Computed values

## antifluorite sodium sulfide [Fm-3m, #225]
PBE results
volumetric mass density: 1.829 g/cc
average nearest-neighbor distance: 2.845 Å
cell parameter a: 6.569 Å
mean bond length between the Na site and its 4 nearest neighbours: 2.845 Å
experiment: density = 1.856 g/cm³ (293 K), a = 6.53 Å (fluorite, X-ray diffraction)

## hafnium disulfide, nanosheet
PBE results
average in-plane Young's modulus of the sheet: 78.25 N/m